| compound | case | theory | remark | result |
|---|---|---|---|---|
| bulk SiGe (F-43m) in which 3.12% of the germanium sites are occupied by zinc (impurity density 7.3×10²⁰ cm⁻³) | ordered alloy, periodic array of neutral dopants, at the undoped r2SCAN lattice, no spin-orbit coupling | DFT (r2SCAN) | not checked against measurements | doping shift ΔE_v of the lowest-energy component of the split VB edge -0.673 eV; SW of the lowest VBM sublevel 13 %; change in energy with doping of the next-to-lowest level arising from valence band edge splitting 0.251 eV; spectral weight of the second-lowest sublevel of the split valence band edge 85 % |
| Sb-doped 4H-SiC (P6₃mc, 0.781% of C sites substituted, 3.8×10²⁰ cm⁻³) | periodic array of neutral dopants, site beside 4 Si (hexagonal), at the undoped r2SCAN lattice, site symmetry 3m, no spin-orbit coupling | LAK on r2SCAN geometries | not checked against measurements; another form is close in energy, and other methods may prefer it; its carriers are neither clearly free nor bound; the valence band edge is ill-defined | doping shift ΔE_v of the lowest-energy component of the split VB edge -0.068 eV; SW of the lowest VBM sublevel 67 %; change in energy with doping of the next-to-lowest level arising from valence band edge splitting 0.330 eV; spectral weight of the second-lowest sublevel of the split valence band edge 26 % |
| 2H-MoTe2 (P63/mmc) with N on 2.08% of the Te sites (5.4×10²⁰ cm⁻³) | bulk layered crystal, periodic array of neutral dopants, at the undoped r2SCAN+rVV10 lattice, no spin-orbit coupling | TASK on r2SCAN+rVV10 geometries | not checked against measurements; its carriers are neither clearly free nor bound; the valence band edge is ill-defined | minority-spin VB edge shift (doped − undoped), lowest split level -0.269 eV; spectral weight of the lowest VBM-derived level (minority spin) 44 %; shift of the second-lowest minority-spin VBM-derived level upon doping 0.347 eV; 2nd-lowest E_v sublevel spectral weight (minority spin) 49 % |
| Te-site-doped 2H-MoTe2 (P63/mmc) with an atomic ratio N/(Te + N) of 1.56% (4.1×10²⁰ cm⁻³) | bulk layered crystal, periodic array of neutral dopants, at the undoped r2SCAN+rVV10 lattice, no spin-orbit coupling | r2SCAN on r2SCAN+rVV10 geometries | not checked against measurements; its carriers are neither clearly free nor bound; the valence band edge is ill-defined | minority-spin VB edge shift (doped − undoped), lowest split level -0.245 eV; spectral weight of the lowest VBM-derived level (minority spin) 43 %; shift of the second-lowest minority-spin VBM-derived level upon doping 0.283 eV; 2nd-lowest E_v sublevel spectral weight (minority spin) 52 % |
| BP (F-43m) at 3.12% Cd occupancy of the B site (1.3×10²¹ Cd atoms per cm³) | periodic array of neutral dopants, at the undoped r2SCAN lattice, no spin-orbit coupling | TASK on r2SCAN geometries | not checked against measurements; its carriers are neither clearly free nor bound; the valence band edge is ill-defined | doping shift ΔE_v of the lowest-energy component of the split VB edge -0.831 eV; SW of the lowest VBM sublevel 32 %; change in energy with doping of the next-to-lowest level arising from valence band edge splitting 0.480 eV; spectral weight of the second-lowest sublevel of the split valence band edge 63 % |
| β-Ga2O3 (C2/m) with Se on 4.17% of the Ga sites (1.6×10²¹ cm⁻³) | periodic array of neutral dopants, site beside 4 O, at the undoped r2SCAN lattice, site symmetry m, no spin-orbit coupling | LAK on r2SCAN geometries | not checked against measurements; another form is close in energy, and other methods may prefer it | majority-spin VB edge shift (doped − undoped), lowest split level -0.169 eV; spectral weight of the lowest level of the split valence band edge (majority spin) 8 %; majority-spin VB edge shift (doped − undoped), second-lowest split level -0.076 eV; majority-spin spectral weight of the second-lowest VBM sublevel 9 %; majority-spin doping shift of the third-lowest VBM split level 0.026 eV; majority-spin spectral weight of the third-lowest level of the split top of the valence band 73 % |
| Ce-substituted anatase TiO2 (I41/amd) ([Ce] = 9.1×10²⁰ cm⁻³, 3.12% of Ti sites) | periodic array of neutral dopants, at the undoped r2SCAN lattice, no spin-orbit coupling | DFT (r2SCAN) | not checked against measurements | doping shift ΔE_v of the lowest-energy component of the split VB edge -0.190 eV; SW of the lowest VBM sublevel 7 %; change in energy with doping of the next-to-lowest level arising from valence band edge splitting 0.006 eV; spectral weight of the second-lowest sublevel of the split valence band edge 82 % |
| Te-site-doped 2H-MoTe2 (P63/mmc) with an atomic ratio Sb/(Te + Sb) of 2.08% (5.4×10²⁰ cm⁻³) | bulk layered crystal, periodic array of neutral dopants, at the undoped r2SCAN+rVV10 lattice, no spin-orbit coupling | TASK on r2SCAN+rVV10 geometries | not checked against measurements | doping shift ΔE_v of the lowest-energy component of the split VB edge -0.369 eV; SW of the lowest VBM sublevel 9 %; change in energy with doping of the next-to-lowest level arising from valence band edge splitting 0.079 eV; spectral weight of the second-lowest sublevel of the split valence band edge 90 % |
| AlN (P63mc) with Tl on 2.78% of the Al sites (1.3×10²¹ cm⁻³) | periodic array of neutral dopants, at the undoped r2SCAN lattice, no spin-orbit coupling | DFT (r2SCAN) | not checked against measurements | doping shift ΔE_v of the lowest-energy component of the split VB edge -0.492 eV; SW of the lowest VBM sublevel 13 %; change in energy with doping of the next-to-lowest level arising from valence band edge splitting 0.041 eV; spectral weight of the second-lowest sublevel of the split valence band edge 83 % |
| SiC (polytype 3C, space group F-43m, dopant Mn, C-site dopant occupancy 3.12%, concentration 1.5×10²¹ cm⁻³) | periodic array of neutral dopants, at the undoped r2SCAN lattice, site symmetry m, no spin-orbit coupling | LAK on r2SCAN geometries | not checked against measurements; another form is close in energy, and other methods may prefer it; the valence band edge is ill-defined | minority-spin VB edge shift (doped − undoped), lowest split level -0.337 eV; spectral weight of the lowest VBM-derived level (minority spin) 35 %; shift of the second-lowest minority-spin VBM-derived level upon doping -0.260 eV; 2nd-lowest E_v sublevel spectral weight (minority spin) 25 %; minority-spin ΔE of the third-lowest split VBM level relative to the undoped VBM 0.406 eV; spectral weight of the third-lowest level into which the valence band edge splits, minority spin 14 % |